DFT results

α-cristobalite SiO2(101) with 4.9 Q³ silanols/nm², C atom (in C7H5O2Ru; bonded to O and Ru; one of 2 alike) of the adsorbed product of the step O-H* + RuCpEt(CO)2 → O-Ru(C5H5)(CO)2* + C2H6, 0.61 nm⁻² coverage by HSE06 ΔSCF on r2SCAN+rVV10 geometries (remark: not checked against measurements; the product may have lower forms) -> core-level C 1s binding-energy shift (relative to C bonded to O and Ru in gaseous RuCpEt(CO)2) 0.90 eV
clean Ru(0001), C atom (bonded to H and 2 C; one of 3 alike) of intact adsorbed benzene, 0.99 nm⁻² coverage by r2SCAN ΔSCF on r2SCAN+rVV10 geometries (remark: not checked against measurements) -> core-level C 1s binding-energy shift (relative to C bonded to H and 2 C in gaseous C6H6, after adding the adsorbate-free surface's work function) -0.75 eV, initial-state part of the C 1s shift (relative to C bonded to H and 2 C in gaseous C6H6, after adding the adsorbate-free surface's work function) 2.39 eV, final-state (screening) part of the C 1s shift (relative to C bonded to H and 2 C in gaseous C6H6, after adding the adsorbate-free surface's work function) -3.14 eV
0.5 ML O(3-fold hollow)/Mo(110)-(2×1), C atom (bonded to H and 2 C, and to 2 Mo of the surface) of intact adsorbed (benzene)(1,3-cyclohexadiene)ruthenium, 0.89 nm⁻² coverage by PBEsol ΔSCF on r2SCAN+rVV10 geometries (remark: not checked against measurements; partly dissociated, with a bond stretched by over 18%; at best metastable, as a reacted form is lower) -> core-level C 1s binding-energy shift (relative to C bonded to H, 2 C and Ru in gaseous Ru(C6H6)(chd), 1.42, 1.42 and 2.21 Å from its heavy neighbours, after adding the adsorbate-free surface's work function) -1.07 eV
hydroxylated monoclinic HfO2(-111), with 2.3 terminal OH and 2.3 bridging OH per nm², C atom (in C7H9Ru; bonded to H, 2 C and Ru; one of 4 alike) of the adsorbed product of the step O-H* + Ru(EtCp)(dmpd) → O-Ru(EtCp)* + Hdmpd (dmpd = 2,4-dimethylpentadienyl), coverage 0.76 per nm² by HSE06 ΔSCF on r2SCAN+rVV10 geometries (remark: not checked against measurements; the product may have lower forms) -> core-level C 1s binding-energy shift (relative to C bonded to H, 2 C and Ru in gaseous Ru(EtCp)(dmpd), 1.42, 1.43 and 2.20 Å from its heavy neighbours) 0.11 eV
hydroxylated α-Al2O3(0001), with 15.3 bridging OH per nm², C atom (bonded to 2 H, N and C; one of 4 alike) of intact adsorbed Zr(NEtMe)4, coverage 0.73 per nm² by r2SCAN ΔSCF on r2SCAN+rVV10 geometries (remark: not checked against measurements) -> core-level C 1s binding-energy shift (relative to C bonded to 2 H, N and C in gaseous Zr(NEtMe)4) -1.01 eV, initial-state part of the C 1s shift (relative to C bonded to 2 H, N and C in gaseous Zr(NEtMe)4) -0.15 eV, final-state (screening) part of the C 1s shift (relative to C bonded to 2 H, N and C in gaseous Zr(NEtMe)4) -0.86 eV